compound & symmetry & case & method & remark & substitutional energy [eV] \\
\hline
3R-silver indium oxide & - & Mg substituting for Ag (MgAg), 1 in 7 & PBEsol & - & -2.4 \\
monoclinic ordered Ga$_{0.4}$Al$_{0.6}$ & C2/m & Zn substituting for Ga (ZnGa), 1 in 16 & PBE & - & 0.0 \\
trigonal PtHfSe$_{3}$Te & P3m1 & Y substituting for Hf (YHf), 1 in 4 & PBE & doubtful: it includes the strain energy of another functional's geometry & -0.8 \\
cubic SnNi$_{4}$Zr & F$\bar{4}$3m & Ga substituting for Sn (GaSn), 1 in 4 & PET-OMat-S (machine-learned potential) & - & -0.3 \\
tetragonal CdPt$_{5}$As & P4/mmm & Si substituting for As (SiAs), 1 in 4 & PBE & - & -1.2 \\
CaF2-type nickel disilicide & - & As substituting for Si (AsSi), 1 in 16 & PBE & - & 0.7 \\
In3Al3P5As & P3m1 & Pb substituting for In (site 3 of 3), 1 in 12 & MACE-MPA-0 (machine-learned potential) & - & 1.1 \\
triclinic Ge$_{6}$S$_{2}$SeTe$_{3}$ & P1 & As substituting for S (AsS) (site 1 of 2), 1 in 4 & PBE & doubtful: it includes the strain energy of another functional's geometry & 0.7 \\
LuRu2Si2 & I4/mmm & Ni substituting for Si, 1 in 10 & PBE & - & 2.4 \\
potassium zinc fluoride fluoroperovskite & - & Cu substituting for Zn (CuZn), 1 in 8 & r2SCAN & - & 2.7 \\
tetragonal ordered K$_{0.4}$Na$_{0.6}$Br & I4/mmm & Sr substituting for K (SrK), 1 in 10 & PET-OMat-S (machine-learned potential) & - & -0.5 \\
PtSe2 & - & Hf substituting for Pt in a sheet, 1 in 12 & PET-OMAD-S (machine-learned potential) & - & -2.3 \\
AlB2-type hafnium diboride & - & C substituting for B (CB), 1 in 16 & MACE-MPA-0 (machine-learned potential) & - & 1.8 \\
NbMoSSe3 & P3m1 & Fe substituting for Mo (next to 6 Se), 1 in 6 & MACE-MPA-0 (machine-learned potential) & doubtful: it includes the strain energy of another functional's geometry & 1.8 \\
GaAl5As4Sb2 & P1 & Si substituting for Al (site 3 of 5), 1 in 10 & LDA & doubtful: it includes the strain energy of another functional's geometry & 1.7 \\
willemite-II silicon nitride & I$\bar{4}$3d & Al substituting for Si (AlSi), 1 in 24 & PBE+D3(BJ) & doubtful: it includes the strain energy of another functional's geometry & 1.2 \\
rhombohedral chromium silicon telluride & R$\bar{3}$ & I substituting for Te (ITe), 1 in 18 & r2SCAN+rVV10 & doubtful: it includes the strain energy of another functional's geometry & 0.4 \\
hexagonal MoWS$_{2}$Se$_{2}$ & P$\bar{6}$m2 & Nb substituting for Mo (NbMo), 1 in 4 & LDA & doubtful: it includes the strain energy of another functional's geometry & -0.8 \\
orthorhombic lithium orthogermanate & Cmcm & Sb substituting for Ge (SbGe), 1 in 4 & PBEsol & doubtful & 2.8 \\
MnV & Pm-3m & Ag substituting for V, 1 in 16 & LDA & doubtful: it includes the strain energy of another functional's geometry & 3.0 \\
trigonal ZrHfS$_{3}$Te & P3m1 & Ta substituting for Hf (TaHf), 1 in 4 & PBE+D3(BJ) & - & 2.2 \\
epsilon-InSe & P-6m2 & I substituting for Se (site 2 of 2), 1 in 16 & LDA & doubtful: it includes the strain energy of another functional's geometry & 0.6 \\
trigonal ordered MoS$_{0.5}$Se$_{1.5}$ & P3m1 & Sc substituting for Mo (ScMo) (next to 6 Se), 1 in 8 & LDA & doubtful: it includes the strain energy of another functional's geometry & 0.1 \\
trigonal Ta$_{2}$ZrC$_{3}$ & P$\bar{3}$m1 & Ti substituting for Zr (TiZr), 1 in 4 & vdW-DF-cx & doubtful: it includes the strain energy of another functional's geometry & 0.2 \\